Computed values

Formula  Symmetry  System  Method  Remark  Result
Pt₅Pd  Cmmm  -  r²SCAN+D3(BJ)  -  D(E) averaged from about 0.2 eV below to about 0.2 eV above E_F 1.680 states/eV per atom
HfNb2  Cmcm  -  DFT (LDA)  -  D(E) averaged from about 0.2 eV below to about 0.2 eV above E_F 1.334 states/eV per atom
Au2C  P63/mmc  on the lattice of Au2B  DFT (LDA)  -  D(E) averaged from about 0.2 eV below to about 0.2 eV above E_F 0.415 states/eV per atom
V₃Ag  Cmmm  lattice fixed to that of V₃Zn  DFT-PBEsol  -  D(E) averaged from about 0.2 eV below to about 0.2 eV above E_F 0.908 states/eV per atom; ⟨v_F⟩ 3.203 10⁵ m/s; directionally averaged bare plasma frequency 5.298 eV; ρ_0λ averaged over transport directions 7.852 10⁻¹⁶ Ω m²
Sb3Al2AsN2P2  Cm  on the lattice of In3Al2AsN2P2  DFT-PBEsol  -  D(E) averaged from about 0.2 eV below to about 0.2 eV above E_F 0.275 states/eV per atom
CrIr  Pmma  -  DFT-PBEsol  -  D(E) averaged from about 0.2 eV below to about 0.2 eV above E_F 0.861 states/eV per atom; ⟨v_F⟩ 3.896 10⁵ m/s
Al₂SbAs  P4/mmm  uniaxial [110] strain of +2.4%  TM  -  D(E) averaged from about 0.2 eV below to about 0.2 eV above E_F 0.500 states/eV per atom; ⟨v_F⟩ 6.113 10⁵ m/s; tension-positive uniaxial stress 3.170 GPa
Y₂Ni₂Sn  Immm  -  SOGGA  -  D(E) averaged from about 0.2 eV below to about 0.2 eV above E_F 0.746 states/eV per atom; directionally averaged bare plasma frequency 3.625 eV; ρ_0λ averaged over transport directions 15.15 10⁻¹⁶ Ω m²
Ca₂Ag₃  Immm  lattice fixed to that of Ca₂Pd₃  r²SCAN+rVV10  -  D(E) averaged from about 0.2 eV below to about 0.2 eV above E_F 0.519 states/eV per atom
Ni2AlSi2  P-3m1  -  DFT-HSE06  -  D(E) averaged from about 0.2 eV below to about 0.2 eV above E_F 0.199 states/eV per atom; Hill shear modulus 65.54 GPa; Young's modulus E in the Hill approximation 174.1 GPa; C11 271.8 GPa; C12 128.3 GPa; C13 97.61 GPa
Sc₂NbZn  P4/mmm  ε_biax = -1.2% in the (100) plane  PBEsol+SOC  -  D(E) averaged from about 0.2 eV below to about 0.2 eV above E_F 0.914 states/eV per atom; ⟨v_F⟩ 2.918 10⁵ m/s
TaRhPtCu  F-43m  -  WC  -  D(E) averaged from about 0.2 eV below to about 0.2 eV above E_F 0.753 states/eV per atom; ⟨v_F⟩ 3.617 10⁵ m/s
CsCl-type cobalt monosilicide  Pm3̄m  -  rSCAN  doubtful: the average over energy may be far from the value at the Fermi level itself, and can even change the other way  D(E) averaged from about 0.2 eV below to about 0.2 eV above E_F 0.459 states/eV per atom; ⟨v_F⟩ 3.079 10⁵ m/s; spin polarization ratio near the Fermi energy -58.92 %
Ta₂Hf₂Ru  I4/mmm  -  DFT (LDA)  -  D(E) averaged from about 0.2 eV below to about 0.2 eV above E_F 1.106 states/eV per atom
Rh₂CuAl₃  P3m1  -  optB88-vdW  -  D(E) averaged from about 0.2 eV below to about 0.2 eV above E_F 0.561 states/eV per atom
BaZnGe  P63/mmc  +2.4% biaxial strain in the (0001) plane  DFT-PBEsol  -  D(E) averaged from about 0.2 eV below to about 0.2 eV above E_F 0.213 states/eV per atom; total energy per atom referenced to zero strain 8.518 meV atom⁻¹; avg. in-plane stress (+ = tension) 2.092 GPa